First-principles data

Crystal	Case	Method	Remark	Orders of magnitude in uptake-rate ratio, TiN(100) over SiO₂, at 150 °C	Orders of magnitude in uptake-rate ratio, TiN(100) over SiO₂, at 250 °C	Orders of magnitude in uptake-rate ratio, TiN(100) over SiO₂, at 350 °C
bare TiN(100) vs. amorphous SiO₂ (4.1 OH nm⁻²)	initial uptake of bis(ethylbenzene)molybdenum after the inhibitor bis(dimethylamino)dimethylsilane (100 Pa; a full layer wherever it stays), partial pressure of the precursor: 10 Pa	transition-state theory on optB88-vdW//r2SCAN+rVV10 (no better than guessing on published processes)	r2SCAN+rVV10 missed its lab check on sticking probabilities; first steps on ideal surfaces, not a film's selectivity; one patch of a glass that a learned potential made; the slab has a lower form; this approach missed its lab check on selectivity; uptake on SiO2 is rough; uptake on TiN(100) is rough	5.3	3.7	11.2